Formula  System  Method  Energy relative to the R3m phase [meV/atom]
6H-SiC  input structure: variant 2 in space group P63mc  non-SCC DFTB (tight binding)  -1.79